Computed values

Au5NiP (P4/mmm) by DFT-PBEsol -> V/N 16.5 A^3/atom